Simulation summary

Crystal; Symmetry; System; Theory; Remark; Formation energy per atom [eV per atom]
Ba2Zn2Sn; C2/c; -; HSE06; doubtful: it includes the strain energy of another functional's geometry; -0.37
Ni2NbZrSi4; P4mm; -; BLYP; doubtful: it includes the strain energy of another functional's geometry; -0.38
Ti4HfTe10; P-3m1; -; r²SCAN+D3(BJ); -; -0.86
Sc5SeS4; R-3m; -; MACE-MPA-0 (machine-learned potential); -; -1.83
GaAlNBi; Pmn21; -; HSE06; doubtful: it includes the strain energy of another functional's geometry; -0.15
Pt5Sc4Y; P4/mmm; -; MACE-MPA-0 (machine-learned potential); -; -1.22
ZnHg2S2Se; I4mm; -; OFR2; -; -0.21
Cu3AgCo2; P4/mmm; -; r²SCAN+rVV10; -; 0.20
Ga2Cu2Se2TeS; P1; -; r2SCAN; -; -0.53
Mg2Zn2CdSe4Te; Cm; Cm order with 47% unlike pairs; r2SCAN; -; -0.96
Al2GaSb3; P3m1; P3m1-type order, 33% pairs of dissimilar atoms; LDA; doubtful: it includes the strain energy of another functional's geometry; -0.13
Zr3S5Se; P3m1; -; HSE06+D3(BJ); doubtful: it includes the strain energy of another functional's geometry; -1.58